Relaxed structures from a DFT study of RuSi (Pm-3m); in shear on (110) along [001]

They can include metastable forms, forms that only their symmetry keeps from distorting, and reference structures, such as a clean host or a free molecule. Many lattices were held, and may come from another functional.

The crystal (RuSi), relaxed in r2SCAN with its shear strain held at 1.4% and its other strains free:
{"group": "C2/m", "cell": {"a": 4.12, "b": 4.12, "c": 2.913, "beta": 90.8}, "sites": [["Ru", "2a", 0, 0, 0], ["Si", "2d", 0, 0.5, 0.5]]}

The crystal (RuSi), relaxed in r2SCAN with its shear strain held at 3.5% and its other strains free:
{"group": "C2/m", "cell": {"a": 4.123, "b": 4.122, "c": 2.914, "beta": 92.0}, "sites": [["Ru", "2a", 0, 0, 0], ["Si", "2d", 0, 0.5, 0.5]]}

The crystal (RuSi), relaxed in r2SCAN with its shear strain held at 7% and its other strains free:
{"group": "C2/m", "cell": {"a": 4.142, "b": 4.119, "c": 2.918, "beta": 93.99}, "sites": [["Ru", "2a", 0, 0, 0], ["Si", "2d", 0, 0.5, 0.5]]}

The crystal (RuSi), relaxed in r2SCAN with its shear strain held at 10.5% and its other strains free:
{"group": "C2/m", "cell": {"a": 4.183, "b": 4.105, "c": 2.923, "beta": 95.94}, "sites": [["Ru", "2a", 0, 0, 0], ["Si", "2d", 0, 0.5, 0.5]]}

The crystal (RuSi), relaxed in r2SCAN with its shear strain held at 14% and its other strains free:
{"group": "C2/m", "cell": {"a": 4.24, "b": 4.084, "c": 2.928, "beta": 97.82}, "sites": [["Ru", "2a", 0, 0, 0], ["Si", "2d", 0, 0.5, 0.5]]}

The crystal (RuSi), relaxed in r2SCAN with its shear strain held at 17.5% and its other strains free:
{"group": "C2/m", "cell": {"a": 4.312, "b": 4.058, "c": 2.936, "beta": 99.63}, "sites": [["Ru", "2a", 0, 0, 0], ["Si", "2d", 0, 0.5, 0.5]]}

The crystal (RuSi), relaxed in r2SCAN with its shear strain held at 21% and its other strains free:
{"group": "C2/m", "cell": {"a": 4.394, "b": 4.027, "c": 2.945, "beta": 101.36}, "sites": [["Ru", "2a", 0, 0, 0], ["Si", "2d", 0, 0.5, 0.5]]}

The crystal (RuSi), relaxed in r2SCAN with its shear strain held at 24.5% and its other strains free:
{"group": "C2/m", "cell": {"a": 4.481, "b": 3.997, "c": 2.956, "beta": 103.02}, "sites": [["Ru", "2a", 0, 0, 0], ["Si", "2d", 0, 0.5, 0.5]]}

The crystal (RuSi), relaxed in r2SCAN with its shear strain held at 31.5% and its other strains free:
{"group": "C2/m", "cell": {"a": 4.661, "b": 3.944, "c": 2.979, "beta": 106.17}, "sites": [["Ru", "2a", 0, 0, 0], ["Si", "2d", 0, 0.5, 0.5]]}

The crystal (RuSi), relaxed in r2SCAN with its shear strain held at 35% and its other strains free:
{"group": "C2/m", "cell": {"a": 4.752, "b": 3.921, "c": 2.991, "beta": 107.67}, "sites": [["Ru", "2a", 0, 0, 0], ["Si", "2d", 0, 0.5, 0.5]]}

The crystal (RuSi), relaxed in r2SCAN with its shear strain held at 28% and its other strains free:
{"group": "C2/m", "cell": {"a": 4.57, "b": 3.969, "c": 2.967, "beta": 104.62}, "sites": [["Ru", "2a", 0, 0, 0], ["Si", "2d", 0, 0.5, 0.5]]}

The crystal (RuSi), relaxed in PBEsol with its shear strain held at 1.4% and its other strains free:
{"group": "C2/m", "cell": {"a": 4.117, "b": 4.117, "c": 2.911, "beta": 90.8}, "sites": [["Ru", "2a", 0, 0, 0], ["Si", "2d", 0, 0.5, 0.5]]}

The crystal (RuSi), relaxed in PBEsol with its shear strain held at 3.5% and its other strains free:
{"group": "C2/m", "cell": {"a": 4.121, "b": 4.118, "c": 2.912, "beta": 92.0}, "sites": [["Ru", "2a", 0, 0, 0], ["Si", "2d", 0, 0.5, 0.5]]}

The crystal (RuSi), relaxed in PBEsol with its shear strain held at 7% and its other strains free:
{"group": "C2/m", "cell": {"a": 4.143, "b": 4.112, "c": 2.915, "beta": 93.99}, "sites": [["Ru", "2a", 0, 0, 0], ["Si", "2d", 0, 0.5, 0.5]]}

The crystal (RuSi), relaxed in PBEsol with its shear strain held at 10.5% and its other strains free:
{"group": "C2/m", "cell": {"a": 4.184, "b": 4.097, "c": 2.919, "beta": 95.93}, "sites": [["Ru", "2a", 0, 0, 0], ["Si", "2d", 0, 0.5, 0.5]]}

The crystal (RuSi), relaxed in PBEsol with its shear strain held at 14% and its other strains free:
{"group": "C2/m", "cell": {"a": 4.242, "b": 4.075, "c": 2.924, "beta": 97.81}, "sites": [["Ru", "2a", 0, 0, 0], ["Si", "2d", 0, 0.5, 0.5]]}

The crystal (RuSi), relaxed in PBEsol with its shear strain held at 17.5% and its other strains free:
{"group": "C2/m", "cell": {"a": 4.313, "b": 4.049, "c": 2.931, "beta": 99.62}, "sites": [["Ru", "2a", 0, 0, 0], ["Si", "2d", 0, 0.5, 0.5]]}

The crystal (RuSi), relaxed in PBEsol with its shear strain held at 21% and its other strains free:
{"group": "C2/m", "cell": {"a": 4.394, "b": 4.019, "c": 2.94, "beta": 101.35}, "sites": [["Ru", "2a", 0, 0, 0], ["Si", "2d", 0, 0.5, 0.5]]}

The crystal (RuSi), relaxed in PBEsol with its shear strain held at 24.5% and its other strains free:
{"group": "C2/m", "cell": {"a": 4.479, "b": 3.991, "c": 2.949, "beta": 103.01}, "sites": [["Ru", "2a", 0, 0, 0], ["Si", "2d", 0, 0.5, 0.5]]}

The crystal (RuSi), relaxed in PBEsol with its shear strain held at 31.5% and its other strains free:
{"group": "C2/m", "cell": {"a": 4.657, "b": 3.938, "c": 2.97, "beta": 106.17}, "sites": [["Ru", "2a", 0, 0, 0], ["Si", "2d", 0, 0.5, 0.5]]}

The crystal (RuSi), relaxed in PBEsol with its shear strain held at 35% and its other strains free:
{"group": "C2/m", "cell": {"a": 4.745, "b": 3.916, "c": 2.98, "beta": 107.68}, "sites": [["Ru", "2a", 0, 0, 0], ["Si", "2d", 0, 0.5, 0.5]]}

The crystal (RuSi), relaxed in PBEsol with its shear strain held at 38.5% and its other strains free:
{"group": "C2/m", "cell": {"a": 4.835, "b": 3.897, "c": 2.99, "beta": 109.14}, "sites": [["Ru", "2a", 0, 0, 0], ["Si", "2d", 0, 0.5, 0.5]]}

The crystal (RuSi), relaxed in PBEsol with its shear strain held at 28% and its other strains free:
{"group": "C2/m", "cell": {"a": 4.567, "b": 3.963, "c": 2.959, "beta": 104.62}, "sites": [["Ru", "2a", 0, 0, 0], ["Si", "2d", 0, 0.5, 0.5]]}

The crystal (RuSi), relaxed in RPBE with its shear strain held at 1.4% and its other strains free:
{"group": "C2/m", "cell": {"a": 4.17, "b": 4.17, "c": 2.949, "beta": 90.8}, "sites": [["Ru", "2a", 0, 0, 0], ["Si", "2d", 0, 0.5, 0.5]]}

The crystal (RuSi), relaxed in RPBE with its shear strain held at 3.5% and its other strains free:
{"group": "C2/m", "cell": {"a": 4.173, "b": 4.171, "c": 2.949, "beta": 92.0}, "sites": [["Ru", "2a", 0, 0, 0], ["Si", "2d", 0, 0.5, 0.5]]}

The crystal (RuSi), relaxed in RPBE with its shear strain held at 7% and its other strains free:
{"group": "C2/m", "cell": {"a": 4.195, "b": 4.165, "c": 2.953, "beta": 93.99}, "sites": [["Ru", "2a", 0, 0, 0], ["Si", "2d", 0, 0.5, 0.5]]}

The crystal (RuSi), relaxed in RPBE with its shear strain held at 10.5% and its other strains free:
{"group": "C2/m", "cell": {"a": 4.236, "b": 4.15, "c": 2.957, "beta": 95.93}, "sites": [["Ru", "2a", 0, 0, 0], ["Si", "2d", 0, 0.5, 0.5]]}

The crystal (RuSi), relaxed in RPBE with its shear strain held at 14% and its other strains free:
{"group": "C2/m", "cell": {"a": 4.295, "b": 4.127, "c": 2.964, "beta": 97.81}, "sites": [["Ru", "2a", 0, 0, 0], ["Si", "2d", 0, 0.5, 0.5]]}

The crystal (RuSi), relaxed in RPBE with its shear strain held at 17.5% and its other strains free:
{"group": "C2/m", "cell": {"a": 4.368, "b": 4.099, "c": 2.972, "beta": 99.62}, "sites": [["Ru", "2a", 0, 0, 0], ["Si", "2d", 0, 0.5, 0.5]]}

The crystal (RuSi), relaxed in RPBE with its shear strain held at 21% and its other strains free:
{"group": "C2/m", "cell": {"a": 4.451, "b": 4.068, "c": 2.982, "beta": 101.35}, "sites": [["Ru", "2a", 0, 0, 0], ["Si", "2d", 0, 0.5, 0.5]]}

The crystal (RuSi), relaxed in RPBE with its shear strain held at 24.5% and its other strains free:
{"group": "C2/m", "cell": {"a": 4.538, "b": 4.038, "c": 2.992, "beta": 103.01}, "sites": [["Ru", "2a", 0, 0, 0], ["Si", "2d", 0, 0.5, 0.5]]}

The crystal (RuSi), relaxed in RPBE with its shear strain held at 31.5% and its other strains free:
{"group": "C2/m", "cell": {"a": 4.719, "b": 3.983, "c": 3.016, "beta": 106.16}, "sites": [["Ru", "2a", 0, 0, 0], ["Si", "2d", 0, 0.5, 0.5]]}

The crystal (RuSi), relaxed in RPBE with its shear strain held at 35% and its other strains free:
{"group": "C2/m", "cell": {"a": 4.808, "b": 3.962, "c": 3.027, "beta": 107.67}, "sites": [["Ru", "2a", 0, 0, 0], ["Si", "2d", 0, 0.5, 0.5]]}

The crystal (RuSi), relaxed in RPBE with its shear strain held at 38.5% and its other strains free:
{"group": "C2/m", "cell": {"a": 4.899, "b": 3.941, "c": 3.038, "beta": 109.13}, "sites": [["Ru", "2a", 0, 0, 0], ["Si", "2d", 0, 0.5, 0.5]]}

The crystal (RuSi), relaxed in RPBE with its shear strain held at 42% and its other strains free:
{"group": "C2/m", "cell": {"a": 4.991, "b": 3.923, "c": 3.048, "beta": 110.54}, "sites": [["Ru", "2a", 0, 0, 0], ["Si", "2d", 0, 0.5, 0.5]]}

The crystal (RuSi), relaxed in RPBE with its shear strain held at 28% and its other strains free:
{"group": "C2/m", "cell": {"a": 4.627, "b": 4.009, "c": 3.004, "beta": 104.61}, "sites": [["Ru", "2a", 0, 0, 0], ["Si", "2d", 0, 0.5, 0.5]]}
